DFT results

Compound, Case, Method, Remark, Result
O interstitial defect in the vicinity of the orthorhombic Hf0.5Zr0.5O2(100)/a-SiO2 interface, "1.3 Å into the amorphous SiO2 from interface 1, bonded to 1 O + 1 Si at charge 0, bonded to 1 Hf + 1 Si at charge -2", DFT-r2SCAN, one site in one model; a metastable level in HSE06; the same calculation in HSE06 missed its lab check, transition level above valence band of orthorhombic Hf0.5Zr0.5O2 (0/-1) 1.76 eV; transition level above valence band of orthorhombic Hf0.5Zr0.5O2 (-1/-2) 0.83 eV
β-ZrF4(100) with one additional formula unit of ZrF4, "reaction Zr* + 4 F* + CO(g) → ZrF4(CO)(g) at the added Zr atom (originally bonded to 6 F), 1.54 nm² cell", r²SCAN+rVV10, not checked against measurements, overall reaction energy per atom removed 1.69 eV
cubic diindium trioxide, "In-site Bi, C2-symmetric In site, charge +2, no free-carrier scattering, 1e20 defects/cm³", HSE06 (partly with r²SCAN force constants) + T-matrix and Boltzmann transport, the same calculation in r2SCAN missed its lab check on dopants that give free carriers; the defect's scattering is probably a little low, mean phonon-defect scattering rate (0.5 THz) 0.019 ns⁻¹; mean phonon-defect scattering rate (1 THz) 0.30 ns⁻¹; mean phonon-defect scattering rate (1.5 THz) 1.6 ns⁻¹; mean phonon-defect scattering rate (2 THz) 6.4 ns⁻¹; mean phonon-defect scattering rate (3 THz) 44 ns⁻¹; mean phonon-defect scattering rate (4 THz) 51 ns⁻¹
"Si0.5Ge0.5(100) with the buckled-dimer p(2×2) reconstruction, originally bare, with an adsorbed F density of 16.3 atoms nm⁻²", "reaction 1/2 F2(g) → F(surface), 1.23 nm² cell", RPBE//r²SCAN+rVV10, "r2SCAN+rVV10 missed its lab check on metals; a rebuilt layer, which a real surface needn't reach; one random arrangement of the alloy", mean reaction energy (from 13.1 per nm² up to this coverage) -3.35 eV
cubic diamond (carbon), "S substitutional next to a S substitutional, charge -1, spin 1/2, about Cs symmetry, nucleus: S with 5 C at 1.79 to 1.92 Å and 1 S at 2.35 Å, part of the defect, 2.35 Å from the atom with the most spin", DD-PBE0 on HSE06 geometries, -, quadrupole coupling eQVzz/h of ³³S 16.3 MHz; net spin on the atom (in its Voronoi cell) 0.020 electrons
bare Rh(111), "surface Rh atom (bonded to 9 Rh, and to F of the adsorbate; level with the adsorbate-free surface's top heavy atom; one of 5 alike) beside the adsorbed product of the step WF6 → WF5* + F*, coverage 1.01 per nm²", r²SCAN on r²SCAN+rVV10 geometries, the product may have lower forms, "Bader charge of Rh (ground state) 0.13 e; Bader charge of Rh (with the core hole, counting its charge) -0.01 e; range of the initial-state Rh 3d5/2 shifts over the like atoms (highest less lowest) 0.14 eV"
Rh substituting for one Si atom at a depth of 0.6 Å in Co/Si-terminated CoSi(100), -, RPBE on rescaled rev-vdW-DF2 geometries, the same calculation in rev-vdW-DF2 missed its lab check on pure metals, "segregation energy (from the like site 4.4 Å deep, negative if this site is favored) -0.54 eV"
Mo segregant at the coincidence interface between Ir(111) and β-Si3N4(0001), "most stable site, one solute atom per 1.60 nm², matched at 25:3 surface cells, rotated by 30°, Si3N4 strained by 3.2% and 3.2%", DFT-r2SCAN, "an idealized interface, with no sites tried inside the Si3N4", shortest Mo-N distance from the solute 2.00 Å; shortest Mo-Ir distance from the solute 2.58 Å; shortest Mo-Si distance from the solute 2.72 Å; Bader charge of the Mo solute 1.40 e; Hirshfeld magnetic moment of the Mo solute 0.00 μB; Voronoi volume of the Mo solute 13.9 Å³